Simulation summary

compound  symmetry  system  theory  remark  result
Rh2PdZn9  P4/mmm  neutral Pd vacancy (VPd), 48-atom cell  r2SCAN+D3(BJ)-ATM  -  density of states N(E) averaged over approximately EF ± 0.4 eV 0.342 states/eV per atom
Rh2In2Sn  P-3m1  -  LDA  -  density of states N(E) averaged over approximately EF ± 0.2 eV 0.453 states/eV per atom
Ru3Ni2Cu  C2  -  rVV10  -  density of states N(E) averaged over approximately EF ± 0.4 eV 1.260 states/eV per atom
ordered Mg0.5Zn1.5Ga  Immm  In replacing Mg (InMg), 1 in 6  HSE06  -  substitution energy 0.9 eV
MnN2Cl2  C2/m  neutral Cl-on-N antisite, 35-atom cell  r2SCAN+rVV10  not the ground state  average outward relaxation of the first-neighbor shell around the defect 0.424 Å; maximum host-atom displacement 0.425 Å
Ba6Sr2Pd  Fm-3m  neutral Sr-on-Ba antisite (SrBa), 36-atom cell, from the pure elements  PBEsol  -  E_form 0.0 eV
TiSn2TaS8  -  neutral S vacancy (VS) (next to 1 Sn and 2 Ta) in a sheet, 36-atom cell  r2SCAN+SOC  -  density of states N(E) averaged over approximately EF ± 0.4 eV 0.272 states/eV per atom
MgPt2Zn2Ga2  R-3m  Pd substituting for Pt, 1 in 8  HSE06  -  density of states N(E) averaged over approximately EF ± 0.4 eV 0.214 states/eV per atom
HfTiZnGa  I-4m2  (100) surface, 4.1 Å film  HSE06  -  density of states N(E) averaged over approximately EF ± 0.2 eV 1.059 states/eV per atom
Hf2TiN3  P21/m  -  r2SCAN  -  cell length a 5.442 Å; length of lattice vector b 3.151 Å; unit-cell edge length c 7.681 Å; β (conventional cell) 90.17 degrees
SrIn2SnO6  R3  Ga replacing Sn (GaSn), 1 in 4  r2SCAN  -  substitution energy 2.1 eV
Cu2AlGaSeTe3  Cm  -  MACE-MPA-0 (machine-learned potential)  -  volume 27 Å^3/atom